DFT results

When a substitutional Zn impurity at the Ge site in rutile germania (charge state -2) is calculated with r2SCAN, the average partial charge from Bader analysis of 6 oxygen atoms 2.0 Å away from the defect center is -1.30 e, the average partial charge from Bader analysis of 2 germanium atoms 2.8 Å away from the defect center is 2.59 e, the average partial charge from Bader analysis of 2 oxygen atoms 3.3 Å away from the defect center is -1.30 e, the average partial charge from Bader analysis of 2 oxygen atoms 3.4 Å away from the defect center is -1.30 e and the average partial charge from Bader analysis of 3 germanium atoms 3.4 Å away from the defect center is 2.58 e.
When an O atom (bonded to H and C) of gaseous 2-dimethylaminoethanol (Hdmae) (free gas-phase molecule) is calculated with r2SCAN on r2SCAN+rVV10 geometries, the Bader charge on O in the ground state is -1.16 e and the QTAIM charge of O in the presence of the core hole, including the hole's charge is -0.72 e.
When a substitutional Ge impurity at the Si site adjacent to a H interstitial defect in α-quartz silicon dioxide (No. 154) (charge -1, atom: O with 1 Si at 1.59 Å and 1 Ge at 1.89 Å, 1.7 Å from the defect) is calculated with r2SCAN, the ground-state Bader charge of O is -1.49 e and the Bader charge difference Δq of O (defective minus pristine crystal) is 0.14 e.
We ran r2SCAN on a substitutional O impurity at the C site adjacent to an O interstitial defect in 4H-silicon carbide (4H polytype, charge 0, on the C site with 4 Si at 1.89 Å, atom: O with 2 Si at 1.62 Å, part of the defect, the lower in binding energy of 2 such) and found that its ground-state Bader charge of O is -1.65 e.
When a substitutional Li impurity at the Zn site adjacent to a missing O atom in ZnO (zinc(II) oxide) (charge -1, atom: O with 1 Li at 1.90 Å and 3 Zn at 1.93 to 1.94 Å, 1.9 Å from the defect) is calculated with r2SCAN (remark: the vacancy's electrons may be shared out unevenly), the ground-state Bader charge of O is -1.31 e and the Bader charge difference Δq of O (defective minus pristine crystal) is -0.04 e.
When an O atom (in ClMoO2; bonded to Mo, and to Ga of the surface) of the adsorbed product of the step MoO2Cl2 → MoO2Cl* + Cl* on bare β-Ga₂O₃ (010) surface (θ = 0.73 nm⁻²) is calculated with r2SCAN on r2SCAN+rVV10 geometries (remark: the surface is metastable, as it has a lower form; the product may have lower forms), the Bader charge on O in the ground state is -1.00 e, the QTAIM charge of O in the presence of the core hole, including the hole's charge is -0.66 e and the increase in the adsorbate's Bader electron population with the core hole (an overestimate of the charge transfer) is 0.47.
When an O atom (bonded to H and C, and to Zn of the surface; donating an H bond to O) of intact adsorbed EtOH on bare a-InGaZnO₄ (θ = 0.86 nm⁻²) is calculated with r2SCAN on r2SCAN+rVV10 geometries (remark: one small patch, and a learned potential made the glass), the Bader charge on O in the ground state is -1.24 e, the QTAIM charge of O in the presence of the core hole, including the hole's charge is -0.76 e and the increase in the adsorbate's Bader electron population with the core hole (an overestimate of the charge transfer) is 0.22.
We ran r2SCAN on Al on Zr's site next to F on O's site in monoclinic ZrO2 (P21/c) (charge 0, on the O site with 3 Zr at 2.05 to 2.16 Å) and found that its Bader charge of one O atom 2.0 Å from the defect center is -1.38 e, its Bader charge of one O atom 2.1 Å from the defect center is -1.40 e, its Bader charge of one O atom 2.3 Å from the defect center is -1.44 e, its q_Bader(O) for one atom 2.5 Å from the defect center (lower of 2 distinct values at this distance) is -1.44 e, its partial charge q from Bader analysis of one O atom 2.5 Å away from the defect center, the higher in signed value of 2 types there is -1.30 e and its Bader charge of one Zr atom 3.0 Å from the defect center is 2.66 e.
We ran r2SCAN on O substituting for N at an IDB*-type inversion domain boundary on (101̄0) in GaN (gallium(III) nitride) (No. 186) (charge state +1) and found that its Bader charge on O at the site closest to the fault plane is -1.36 e, its nearest-neighbour distance of O at the site closest to the fault plane is 1.994 angstrom, its Bader charge on O in the bulk-like region far from the fault is -1.35 e and its d_NN(O) far from the fault is 2.026 angstrom.
When a substitutional N impurity at the O site adjacent to a substitutional S impurity at the O site in monoclinic hafnia (charge state +1, at the O site coordinated by 3 Hf at 2.04–2.14 Å) is calculated with r2SCAN, the average partial charge from Bader analysis of 2 oxygen atoms 3.1 Å away from the defect center is -1.29 e, the Bader charge of one Hf atom 3.4 Å from the defect center is 2.62 e, the Bader charge of one O atom 3.5 Å from the defect center is -1.31 e, the Bader charge of one O atom 3.7 Å from the defect center is -1.33 e, the average partial charge from Bader analysis of 2 oxygen atoms 3.9 Å away from the defect center is -1.33 e and the Bader charge of one O atom 4.0 Å from the defect center is -1.29 e.
When a surface O atom (bonded to H and 2 Al, and to Al of the adsorbate; 0.1 Å above the adsorbate-free surface's top heavy atom; one of 2 alike) beside the adsorbed product of the step O-H* + AlCl3 → O-AlCl2* + HCl on (0001)-oriented α-Al₂O₃ with its surface hydroxylated to 15.3 bridging OH per nm² (θ = 0.73 nm⁻²) is calculated with r2SCAN on r2SCAN+rVV10 geometries (remark: the product may have lower forms), the Bader charge on O in the ground state is -1.54 e, the QTAIM charge of O in the presence of the core hole, including the hole's charge is -0.95 e and the difference between the highest and lowest initial-state O 1s shifts of like atoms is 0.05 eV.
We ran r2SCAN on r2SCAN+rVV10 geometries on a surface O atom (bonded to Si, and to Hf of the adsorbate; level with the adsorbate-free surface's top heavy atom) beside the adsorbed product of the step O-H* + HfCl4 → O-HfCl3* + HCl on (OH + H)/Si(100)-(2×1) (one pair per dimer, all OH on one side of the row) (θ = 0.85 nm⁻²) (remark: the product may have lower forms) and found that its Bader charge on O in the ground state is -1.44 e and its QTAIM charge of O in the presence of the core hole, including the hole's charge is -0.85 e.
When a vacancy of O in wurtzite BeO (P63mc) (charge 0, atom: O with 4 Be at 1.64 to 1.66 Å, 2.7 Å from the defect) is calculated with r2SCAN (remark: leaves out electrons in basins with no nucleus), the ground-state Bader charge of O is -1.74 e and the Bader charge difference Δq of O (defective minus pristine crystal) is -0.02 e.
When an O atom (in C8H8O2Ru; bonded to C; one of 2 alike) of reacted tricarbonyl(1,3-cyclohexadiene)ruthenium (split into C8H8O2Ru (on Cu) and CO (on Cu)) on bare Cu(111) (coverage 1.14 per nm²) is calculated with r2SCAN on r2SCAN+rVV10 geometries (remark: other products may be lower), the Bader charge on O in the ground state is -1.17 e, the QTAIM charge of O in the presence of the core hole, including the hole's charge is -0.75 e and the increase in the adsorbate's Bader electron population with the core hole (an overestimate of the charge transfer) is 0.79.
We ran r2SCAN on an extra O atom in amorphous W2N (in one cell, at the highest saddle of the easiest endless path, with nearby atoms W 1.94, W 1.97, W 1.99 Å away) (remark: a learned potential made the glass) and found that its Bader effective charge of O is -1.19 e, its estimated partial volume per O atom is 14.2 Å3 and its displacement of the most displaced host atom (W) is 0.45 angstrom.
When a substitutional Au impurity at the Hf site in HfZrO₄ (HZO) (No. 7) (polar orthorhombic phase, Hf and Zr in alternate (001) planes, charge +1, atom: O with 1 Hf at 2.02 Å and 2 Zr at 2.02 to 2.14 Å, 2.9 Å from the defect) is calculated with r2SCAN, the ground-state Bader charge of O is -1.26 e and the Bader charge difference Δq of O (defective minus pristine crystal) is 0.08 e.
We ran r2SCAN on Na on Cu's site in Cu2O (Pn-3m) (charge 0) and found that its average partial charge from Bader analysis of 2 oxygen atoms 2.1 Å away from the defect center is -1.14 e, its average partial charge from Bader analysis of 8 copper atoms 3.1 Å away from the defect center is 0.54 e, its average partial charge from Bader analysis of 4 copper atoms 3.2 Å away from the defect center is 0.54 e and its average partial charge from Bader analysis of 5 oxygen atoms 3.5 Å away from the defect center is -1.11 e.
When an O atom (bonded to C, and to Rh of the surface) of intact adsorbed EtCOOH on bare Rh(111) (coverage 1.01 per nm²) is calculated with r2SCAN on r2SCAN+rVV10 geometries, the Bader charge on O in the ground state is -1.17 e, the QTAIM charge of O in the presence of the core hole, including the hole's charge is -0.73 e and the increase in the adsorbate's Bader electron population with the core hole (an overestimate of the charge transfer) is 0.55.
When an O atom (bonded to N) of intact adsorbed NO on Ir(111), with a quarter layer of O in fcc hollows (2×2) (coverage 0.98 per nm²) is calculated with r2SCAN on r2SCAN+rVV10 geometries, the Bader charge on O in the ground state is -0.40 e, the QTAIM charge of O in the presence of the core hole, including the hole's charge is -0.41 e and the increase in the adsorbate's Bader electron population with the core hole (an overestimate of the charge transfer) is 1.04.
When a substitutional C impurity at the Si site adjacent to a substitutional O impurity at the N site in β-silicon nitride (No. 176) (charge +1, on the N site with 3 Si at 1.73 Å, atom: O with 2 Si at 1.64 to 1.65 Å, part of the defect) is calculated with r2SCAN, the ground-state Bader charge of O is -1.64 e.
When an O atom (bonded to 3 Al at 1.78 to 1.82 Å; 2.7 Å from the defect's centre; 3.8 Å into the amorphous Al2O3 from the electrode's outer plane) at an O vacancy (3.9 Å into the amorphous Al2O3 from the electrode's outer plane) in a stack of amorphous Al2O3 between TiN(001) electrodes with 5.2 more O per nm² is calculated with r2SCAN (remark: one small model of the interface; the stack has a lower, rebuilt form), the Bader charge on O in the ground state is -1.74 e and the change in the atom's electron count on creating its core hole, for bands within about 1 eV of the Fermi level is 0.00.
We ran r2SCAN on r2SCAN+rVV10 geometries on a surface O atom (bonded to 3 Mo, and to Hf of the adsorbate; 0.2 Å above the adsorbate-free surface's top heavy atom; one of 2 alike) beside reacted HfCp2Me2 (split into C11H13Hf (on O) and CH3 (on Mo)) on O-covered Mo(110) (0.50 ML, threefold sites, 2×1) (θ = 0.89 nm⁻²) (remark: other products may be lower) and found that its Bader charge on O in the ground state is -1.21 e, its QTAIM charge of O in the presence of the core hole, including the hole's charge is -0.81 e and its difference between the highest and lowest initial-state O 1s shifts of like atoms is 0.07 eV.
When a substitutional O impurity at the S site adjacent to a missing Mo atom in molybdenite (molybdenum disulphide) (No. 194) (2H polytype, at the measured lattice, charge -2, atom: O with 2 Mo at 1.91 to 2.00 Å, part of the defect) is calculated with r2SCAN, the ground-state Bader charge of O is -0.96 e.
We ran r2SCAN on an excess oxygen atom in a-Mo₂C (strongest binding site in one cell, Mo neighbor distances 2.03/2.05/2.09/2.10 Å) (remark: a learned potential made the glass) and found that its Bader effective charge of O is -1.17 e, its estimated partial volume per O atom is 5.0 Å3 and its displacement of the most displaced host atom (Mo) is 0.21 angstrom.